DFT results

LiCr(TeO3)2 [I-42d] by r²SCAN+U -> density 4.62 g/cm³, energy above competing phases -12 meV/atom
InI3 [Fddd] by DFT-r2SCAN -> density 4.95 g/cm³, energy above competing phases -102 meV/atom, cohesive energy 2.17 eV/atom [measured: InI3 (P21/c): cohesive energy 2.06 eV per atom (heats of formation); InI3 (monoclinic, P21/c): density 4.69 g/cm³ (298 K)]
La₃MnON₄ [I4/mcm, No. 140] by DFT-r2SCAN -> density 6.89 g/cm³, energy above competing phases -45 meV/atom, cohesive energy 5.84 eV/atom
AgCuIn₂S₄ [I4̄, No. 82] by DFT-r2SCAN -> density 4.81 g/cm³, energy above competing phases 6 meV/atom, cohesive energy 3.52 eV/atom
ordered Cd₀.₅Zn₀.₅Sb₂ [P2₁2₁2₁, No. 19] by DFT-r2SCAN -> density 5.50 g/cm³, energy above competing phases 11 meV/atom, cohesive energy 2.19 eV/atom
PbAs₂Te₄ [C2/m, No. 12] by r²SCAN+rVV10 -> density 6.49 g/cm³, energy above competing phases 37 meV/atom, cohesive energy 2.86 eV/atom
ReB2-type RuB₂ by DFT-r2SCAN -> density 7.66 g/cm³, energy above competing phases 16 meV/atom, cohesive energy 6.52 eV/atom, states at Fermi level 0.35 per eV per atom [measured: RuB2 (Pmmn): density 7.567 g/cm³ (X-ray)]
NaYVWO₆ [P2₁, No. 4] by r²SCAN+U -> density 6.43 g/cm³
Fe₇GaTe₈ [C2, No. 5] by DFT-r2SCAN -> density 5.70 g/cm³, energy above competing phases 55 meV/atom, cohesive energy 3.47 eV/atom
WMo₂Tc [Fm3̄m, No. 225] by DFT-r2SCAN -> density 12.77 g/cm³, energy above competing phases 67 meV/atom, cohesive energy 6.31 eV/atom, states at Fermi level 0.98 per eV per atom
CsZn₂SnP₃ [P4₂/mmc, No. 131] by DFT-r2SCAN -> density 4.62 g/cm³, energy above competing phases 38 meV/atom, cohesive energy 2.80 eV/atom
Ba3Nb4O12 [Im-3m] by DFT-r2SCAN -> density 6.09 g/cm³, energy above competing phases 11 meV/atom, cohesive energy 6.58 eV/atom, states at Fermi level 0.19 per eV per atom
Ta₅GaSn₂ [I4/mcm, No. 140] by DFT-r2SCAN -> density 13.91 g/cm³, energy above competing phases 25 meV/atom, cohesive energy 6.23 eV/atom, states at Fermi level 0.57 per eV per atom
Li₂PdAg₂ [I4/mmm, No. 139] by rev-vdW-DF2 -> density 7.57 g/cm³, energy above competing phases 18 meV/atom, states at Fermi level 0.25 per eV per atom
YNiBe₂ [R3̄m, No. 166] by DFT-r2SCAN -> density 5.06 g/cm³, energy above competing phases 90 meV/atom, cohesive energy 4.30 eV/atom, states at Fermi level 0.49 per eV per atom
VMo8Fe [R3m] by DFT-r2SCAN -> density 9.61 g/cm³, cohesive energy 5.41 eV/atom, states at Fermi level 0.508 per eV per atom
Ta₂CS₂ [R3̄m, No. 166] by DFT (LDA) -> density 9.62 g/cm³, energy above competing phases 21 meV/atom, states at Fermi level 0.26 per eV per atom
In7SnO12 [R-3] by DFT-r2SCAN -> density 6.96 g/cm³, energy above competing phases 52 meV/atom, cohesive energy 4.48 eV/atom, states at Fermi level 0.05 per eV per atom
Sc₄NbV₃Ir₈Sb₈ [C2, No. 5] by DFT-r2SCAN -> density 10.30 g/cm³, energy above competing phases 0 meV/atom, cohesive energy 5.58 eV/atom
CuSiTe₂ [P3m1, No. 156] by DFT-r2SCAN -> density 5.97 g/cm³, energy above competing phases 201 meV/atom, cohesive energy 3.20 eV/atom, states at Fermi level 0.35 per eV per atom
Na2Pt3Sb [R-3m] by DFT-r2SCAN -> density 10.99 g/cm³, energy above competing phases -5 meV/atom, states at Fermi level 0.32 per eV per atom
ZnCo₂S₃ [I4̄m2, No. 119] by r²SCAN+rVV10 -> density 4.23 g/cm³, energy above competing phases 16 meV/atom, cohesive energy 4.12 eV/atom
BeSnP2 [I-42d] by DFT-r2SCAN -> density 3.96 g/cm³, energy above competing phases 4 meV/atom, cohesive energy 3.75 eV/atom
CsTiO(NO₃)₃ [P2₁, No. 4] by DFT-r2SCAN -> density 2.61 g/cm³, energy above competing phases 0 meV/atom, cohesive energy 4.33 eV/atom
SrCaNi₂H₆ [Fm3̄m, No. 225] by DFT-PBEsol -> density 4.65 g/cm³, energy above competing phases 10 meV/atom, states at Fermi level 0.19 per eV per atom
Cd₂AuInTe₄ [I4̄2m, No. 121] by r²SCAN+rVV10 -> density 6.45 g/cm³, energy above competing phases 37 meV/atom, cohesive energy 2.74 eV/atom
Mo₁₀Re₃Al [P4/mmm, No. 123] by DFT-r2SCAN -> density 11.96 g/cm³, energy above competing phases 37 meV/atom, cohesive energy 5.94 eV/atom, states at Fermi level 0.59 per eV per atom
Y₃Sb₅O₁₂ [I4̄3m, No. 217] by DFT-r2SCAN -> density 5.65 g/cm³, energy above competing phases -42 meV/atom, cohesive energy 5.37 eV/atom
NdWN₃ [Pna2₁, No. 33] by r²SCANh -> density 9.76 g/cm³, energy above competing phases -61 meV/atom
RhNbO₄ [I4₁md, No. 109] by DFT-r2SCAN -> density 6.41 g/cm³, energy above competing phases 12 meV/atom, cohesive energy 5.94 eV/atom
CeN [P6₃mc, No. 186] by DFT-r2SCAN -> density 6.50 g/cm³, energy above competing phases 175 meV/atom, cohesive energy 5.91 eV/atom [measured: CeN (Fm-3m): cohesive energy 293 kcal/mol, or 6.35 eV per atom (six-coordinate structure); CeN (cubic, Fm-3m): density 7.89 g/cm³ (298 K)]
Tc₃Ge [P6₃/mmc, No. 194] by DFT-r2SCAN -> density 10.70 g/cm³, energy above competing phases 155 meV/atom, cohesive energy 5.61 eV/atom, states at Fermi level 1.09 per eV per atom